First-principles data

Calculations on the PbSnSe2 (11-20) surface (R-3m, No. 166) (10.6 Å slab) with r²SCAN yield an average nearest-neighbor distance of 2.846 Å, a film thickness measured between the outermost atomic centers of 8.664 Å and a smallest interatomic separation of 2.712 Å.
With PBEsol, we obtain for the neutral N vacancy in La2NiN2 (I4/mmm, No. 139) (supercell of 25 atoms) a D(E) averaged from about 0.4 eV below to about 0.4 eV above EF of 0.417 states/eV per atom.